DFT results

crystal & symmetry & functional & volume [Å3/atom] \\
\hline
monoclinic Au$_2$Cr$_2$O$_7$ & C2/m & DFT-PBEsol & 15 \\